DFT results

Calculations on a self-trapped hole in Sr2RhTaO6 (I4/m) with r²SCAN yield a self-trapping energy EST of 0.22 eV, a level position above the VBM of 0.87 eV and a lattice distortion energy of 0.65 eV.

With r²SCAN, we obtain for a self-trapped hole in Ca3SbBO3 (P63/mmc) a self-trapping energy EST of 0.22 eV.

With r²SCAN, we obtain for a self-trapped electron polaron in BaMg5As4 (P-3m1) (remark: no self-trapped carrier was found) a self-trapping energy EST of 0.00 eV.

Calculations on a self-trapped electron in Zr2SeS3 (C2/m) with r2SCAN+rVV10 (remark: no self-trapped carrier was found) yield a self-trapping energy EST of 0.00 eV.

With r²SCAN, we obtain for a self-trapped electron in SrLaInO4 (Pca21) (remark: no self-trapped carrier was found) a self-trapping energy EST of 0.00 eV.

With r2SCAN+rVV10, we obtain for a self-trapped hole (STH) in P-copper(I) tetrathiomolybdate (remark: no self-trapped carrier was found) a self-trapping energy EST of 0.00 eV.

Calculations on a self-trapped hole (STH) in orthorhombic perovskite lanthanum indium oxide with r²SCAN yield a self-trapping energy EST of 0.24 eV, a level position above the VBM of 1.19 eV, a lattice distortion energy of 0.95 eV and an activation energy for hopping of 0.17 eV.

Calculations on a self-trapped electron polaron in Ge(SO3)2 (P21/c) with r²SCAN yield a self-trapping energy EST of 0.48 eV, a trap level below the conduction band edge of 2.18 eV, a lattice distortion energy of 1.70 eV and an activation energy for hopping of 0.41 eV.

With r2SCAN+rVV10, we obtain for a self-trapped hole in HgCd3Se4 (P-43m) (remark: no self-trapped carrier was found) a self-trapping energy EST of 0.00 eV.

Calculations on a self-trapped electron polaron in Sr4O(SeO3)Se2 (Pm) with r²SCAN yield a self-trapping energy EST of 0.39 eV, a trap level below the conduction band edge of 2.18 eV, a lattice distortion energy of 1.79 eV and an activation energy for hopping of 0.27 eV.

With r²SCAN, we obtain for a self-trapped electron in Y3AlO6 (Cmc21) a self-trapping energy EST of 0.61 eV, a trap level below the conduction band edge of 2.00 eV, a lattice distortion energy of 1.39 eV and an activation energy for hopping of 0.19 eV.

With r²SCAN, we obtain for a self-trapped hole (STH) in skutterudite iridium triphosphide (remark: no self-trapped carrier was found) a self-trapping energy EST of 0.00 eV.

Calculations on a self-trapped electron polaron in YSbSe3 (P21/m) with r2SCAN+rVV10 (remark: no self-trapped carrier was found) yield a self-trapping energy EST of 0.00 eV.

With r²SCAN, we obtain for a self-trapped electron polaron in YPS (Pnma) (remark: no self-trapped carrier was found) a self-trapping energy EST of 0.00 eV.

Calculations on a self-trapped hole (STH) in SrMgZnF6 (P-31c) with r²SCAN yield a self-trapping energy EST of 1.64 eV, a level position above the VBM of 3.51 eV, a lattice distortion energy of 1.87 eV and an activation energy for hopping of 0.64 eV.

Calculations on a self-trapped hole (STH) in silver sesquioxide (Fdd2) with r²SCAN (remark: no self-trapped carrier was found) yield a self-trapping energy EST of 0.00 eV.